DFT results

Crystal & Symmetry & Case & Theory & Remark & Isotropic ⁶⁷Zn hyperfine coupling a [MHz] & Axial ⁶⁷Zn hyperfine coupling b (A∥ = a + 2b) [MHz] \\
\hline
wurtzite ZnO & P63mc & Ga on Zn's site next to a vacancy of Zn, charge +1, spin 1, about Cs symmetry, nucleus: Zn with 4 O at 1.93 to 2.01 Å, 2.01 Å from the atom with the most spin, mean of 2 alike & HSE06 & the isotropic part lacks core polarization & -8.89 & 1.07 \\
InGaZnO4 & P2/m & Si on Ga's site next to Zn on Ga's site, Ga and Zn ordered in rows, charge +1, spin 1/2, about C1 symmetry, nucleus: Zn with 4 O at 1.94 to 1.99 Å, 2.5 Å from the atom with the most spin & r²SCAN on HSE06 geometries & the isotropic part lacks core polarization & -21.3 & 4.38 \\